DFT results

With RPBE, we obtain for Mn at the Σ5 (210)[001] symmetric tilt grain boundary in bcc Mo (one solute atom per 0.89 nm²) (remark: only its sign in r2SCAN was checked against measurements; the fracture surfaces are metastable) a ΔW_sep per solute atom (Rice-Wang), solute at the most stable site of either fracture surface, negative for embrittlement of -0.41 eV.
With r2SCAN, we obtain for Zr at the coincidence interface of Cu(111) with Ta-terminated WC-type TaN(0001) (one solute atom per 0.66 nm², matched at 4:3 surface cells, rotated by 30°, TaN strained by -0.6% and -0.6%) (remark: this method missed its lab check; an idealized interface, with no sites tried inside the TaN; the host has moments that may be an artifact; the conductor would break within itself first) a solute-induced change in the work of separation per solute atom in the Rice-Wang model, solute on the Cu side after fracture (negative = embrittling) of -0.10 eV and a change in work of separation per area for cleavage that leaves the solute on copper of -0.02 J m-2.
Calculations on interstitial N at the coincidence interface of tetragonal MoSi2(110) with Ru(0001) (areal solute density 1/1.24 nm⁻², commensurate 7:19 surface cells, θ = 4.2°, ε(Ru) = 1.6%, 1.3%) with r2SCAN (remark: this method missed its lab check; an idealized interface, with no sites tried inside the Ru; the conductor would break within itself first) yield a solute-induced change in the work of separation per solute atom in the Rice-Wang model, solute on the Ru side after fracture (negative = embrittling) of -1.91 eV and a change in work of separation per area for cleavage that leaves the solute on ruthenium of -0.25 J m-2.
With RPBE, we obtain for Sb_Si at the (110) twin boundary of MnP-type NiSi (areal solute density 1/0.68 nm⁻²) (remark: not checked against measurements; the fracture surfaces are metastable) a free-surface minus interface segregation energy per solute atom (Rice-Wang, negative = embrittling), with the solute at its as-cleaved surface site of -0.93 eV.
With RPBE, we obtain for hcp Ru (11-23)[1-100] symmetric tilt grain boundary containing Cu (areal solute density 1/0.83 nm⁻²) (remark: only its sign in r2SCAN was checked against measurements) a free-surface minus interface segregation energy per solute atom (Rice-Wang, negative = embrittling), with the solute at its as-cleaved surface site of -0.80 eV.
With r2SCAN, we obtain for titanium at the coincidence-site-lattice interface between rhodium (111) and titanium-terminated TiN(111) (1 solute per 1.00 nm², 16:13 surface unit cell match, twist angle 13.9°, TiN strain -0.4% and -0.4%) (remark: this method missed its lab check; an idealized interface, with no sites tried inside the TiN; the conductor would break within itself first) a solute-induced change in the work of separation per solute atom in the Rice-Wang model, solute on the Rh side after fracture (negative = embrittling) of -0.50 eV and a change in work of separation per area for cleavage that leaves the solute on rhodium of -0.08 J m-2.
Calculations on interfacial Cl in the Ir(111)/Si3N4(0001) coincidence interface (beta polymorph of Si3N4) (1 solute per 1.60 nm², 25:3 surface unit cell match, twist angle 30°, Si3N4 strain 3.2% and 3.2%) with PBEsol (remark: the same calculation in r2SCAN missed its lab check; an idealized interface, with no sites tried inside the Si3N4) yield a solute-induced change in the work of separation per solute atom in the Rice-Wang model, solute on the Ir side after fracture (negative = embrittling) of -1.75 eV.
Calculations on interstitial F at the coincidence interface of tetragonal MoSi2(110) with β-Si3N4(0001) (one solute atom per 0.53 nm², matched at 3:1 surface cells, rotated by 29.9°, Si3N4 strained by 3.1% and 2.8%) with PBEsol (remark: the same calculation in r2SCAN missed its lab check; an idealized interface, with no sites tried inside the Si3N4; the fracture surfaces are metastable) yield a Rice-Wang ΔW_sep per solute, solute retained on the cleaved MoSi2 surface (< 0 embrittling) of -1.45 eV.
With RPBE, we obtain for H at the coincidence interface of Cu(111) with Al-terminated wurtzite AlN(0001) (one solute atom per 0.72 nm², matched at 13:9 surface cells, rotated by 13.9°, AlN strained by -2.2% and -2.2%) (remark: the same calculation in r2SCAN missed its lab check; an idealized interface, with no sites tried inside the AlN; the conductor would break within itself first) a solute-induced change in the work of separation per solute atom in the Rice-Wang model, solute on the Cu side after fracture (negative = embrittling) of -0.35 eV.
With PBEsol, we obtain for NiAl (CsCl prototype), Σ3 (111)[1-10] symmetric tilt grain boundary, Ru on Al site (areal solute density 1/0.57 nm⁻²) (remark: not checked against measurements) a ΔW_sep per solute atom (Rice-Wang), solute at the most stable site of either fracture surface, negative for embrittlement of -0.17 eV.
Calculations on tungsten segregated at the Mo(001)∥TiN(001) coincidence interface (1 solute per 0.79 nm², 8:9 surface unit cell match, twist angle 45°, TiN strain -0.7% and -0.7%) with PBEsol (remark: the same calculation in r2SCAN missed its lab check; an idealized interface, with no sites tried inside the TiN) yield a Rice-Wang ΔW_sep per solute, solute retained on the cleaved TiN surface (< 0 embrittling) of 5.10 eV.
With RPBE, we obtain for Cl substituting for Co at the Σ9 (221)[1-10] symmetric tilt grain boundary in fluorite CoSi2 (areal solute density 1/1.27 nm⁻²) (remark: not checked against measurements) a ΔW_sep per solute atom (Rice-Wang), solute at the most stable site of either fracture surface, negative for embrittlement of -3.93 eV.
With RPBE, we obtain for RuAl(110)/WC-type TaN(0001) CSL heterointerface (Ta-terminated TaN) with interstitial O (1 solute per 1.51 nm², 6:10 surface unit cell match, twist angle 24.7°, TaN strain 1.6% and -0.5%) (remark: the same calculation in r2SCAN missed its lab check; an idealized interface, with no sites tried inside the TaN; the conductor would break within itself first) a Rice-Wang ΔW_sep per solute, solute retained on the cleaved TaN surface (< 0 embrittling) of -3.07 eV.
Calculations on Cl substituting for W at the coincidence interface of tetragonal WSi2(110) with N-terminated TiN(111) (one solute atom per 0.71 nm², matched at 4:9 surface cells, rotated by 0.2°, TiN strained by 1.2% and 0.4%) with RPBE (remark: the same calculation in r2SCAN missed its lab check; an idealized interface, with no sites tried inside the TiN) yield a Rice-Wang ΔW_sep per solute, solute retained on the cleaved WSi2 surface (< 0 embrittling) of -5.98 eV.
Calculations on sigma-5 (310)[001] symmetric tilt grain boundary in fcc Cu with Zn impurity (areal solute density 1/0.81 nm⁻²) with r2SCAN (remark: only its sign was checked against measurements) yield a free-surface minus interface segregation energy per solute atom (Rice-Wang, negative = embrittling), with the solute at its as-cleaved surface site of -0.08 eV and a ΔW_sep per unit area, no solute redistribution after cleavage of -0.02 J m-2.
With PBEsol, we obtain for B substituting for Si at the coincidence interface of tetragonal WSi2(110) with Si-terminated 3C-SiC(111) (1 solute per 0.71 nm², 4:9 surface unit cell match, twist angle 0.2°, SiC strain -1.7% and -2.5%) (remark: the same calculation in r2SCAN missed its lab check; an idealized interface, with no sites tried inside the SiC) a Rice-Wang ΔW_sep per solute, solute retained on the cleaved WSi2 surface (< 0 embrittling) of -0.10 eV.
Calculations on grain-boundary Cl in fcc Rh, S11 (113)[1-10] symmetric tilt boundary (areal solute density 1/0.84 nm⁻²) with RPBE (remark: only its sign in r2SCAN was checked against measurements) yield a free-surface minus interface segregation energy per solute atom (Rice-Wang, negative = embrittling), with the solute at its as-cleaved surface site of -4.04 eV.
Calculations on P substituting for Ni at the coincidence interface of NiAl(110) with Ta-terminated WC-type TaN(0001) (one solute atom per 1.51 nm², matched at 13:20 surface cells, rotated by 16.1°, TaN strained by 1.5% and -0.6%) with RPBE (remark: the same calculation in r2SCAN missed its lab check; an idealized interface, with no sites tried inside the TaN; the conductor would break within itself first) yield a Rice-Wang ΔW_sep per solute, solute retained on the cleaved TaN surface (< 0 embrittling) of -1.61 eV.
With PBEsol, we obtain for the NiAl(110)/O-terminated α-quartz SiO2(0001) coincidence interface with S substituted on Ni sites (1 solute per 1.74 nm², 15:8 surface unit cell match, twist angle 30°, SiO2 strain 2.9% and 0.8%) (remark: the same calculation in r2SCAN missed its lab check; an idealized interface, with no sites tried inside the SiO2; the partner has distorted; a lower, rearranged form isn't counted; the conductor would break within itself first; the fracture surfaces are metastable; the bare oxygen-rich face may have a lower form) a Rice-Wang ΔW_sep per solute, solute retained on the cleaved NiAl surface (< 0 embrittling) of -0.65 eV.
Calculations on interstitial N at the coincidence interface of C54 TiSi2(001) with Ta-terminated WC-type TaN(0001) (one solute atom per 1.38 nm², matched at 7:19 surface cells, rotated by 4.2°, TaN strained by -1.2% and -1.8%, with a the shortest axis and c the longest) with r2SCAN (remark: this method missed its lab check; an idealized interface, with no sites tried inside the TaN; the host has moments that may be an artifact; the conductor would break within itself first) yield a Rice-Wang ΔW_sep per solute, solute retained on the cleaved TiSi2 surface (< 0 embrittling) of -0.17 eV and a shift in the work of separation per unit interface area due to segregation, for cleavage leaving the solute on TiSi2 of -0.02 J m-2.
Calculations on Cl at the coincidence interface of Ru(0001) with β-Si3N4(0001) (one solute atom per 1.58 nm², matched at 25:3 surface cells, rotated by 30°, Si3N4 strained by 2.6% and 2.6%) with PBEsol (remark: the same calculation in r2SCAN missed its lab check; an idealized interface, with no sites tried inside the Si3N4) yield a solute-induced change in the work of separation per solute atom in the Rice-Wang model, solute on the Ru side after fracture (negative = embrittling) of -3.43 eV.
Calculations on N impurity at the Σ9 (221)[1-10] symmetric tilt grain boundary in face-centered cubic Ir (areal solute density 1/0.89 nm⁻²) with r2SCAN (remark: only its sign was checked against measurements) yield a ΔW_sep per solute atom (Rice-Wang), solute at the most stable site of either fracture surface, negative for embrittlement of -2.32 eV and a change in work of separation per unit area (solute at its most stable site on either fracture surface) of -0.42 J m-2.
Calculations on Cl substituting for Si at the coincidence interface of Si-terminated CoSi2(111) with Ru(0001) (one solute atom per 0.86 nm², matched at 7:13 surface cells, rotated by 5.2°, Ru strained by 2% and 2%) with r2SCAN (remark: this method missed its lab check; an idealized interface, with no sites tried inside the Ru; the conductor would break within itself first) yield a Rice-Wang ΔW_sep per solute, solute retained on the cleaved CoSi2 surface (< 0 embrittling) of -3.09 eV and a shift in the work of separation per unit interface area due to segregation, for cleavage leaving the solute on CoSi2 of -0.58 J m-2.
Calculations on sigma-5 (310)[001] symmetric tilt grain boundary in fcc Al with Si impurity (areal solute density 1/1.01 nm⁻²) with RPBE (remark: only its sign in r2SCAN was checked against measurements) yield a ΔW_sep per solute atom (Rice-Wang), solute at the most stable site of either fracture surface, negative for embrittlement of -0.24 eV.